DFT results

* Sc₃InN₄ (space group Pm3̄m, #221): PBE calculated widest gap near the Fermi level 0.321 eV, calculated gap between filled and empty levels 0.321 eV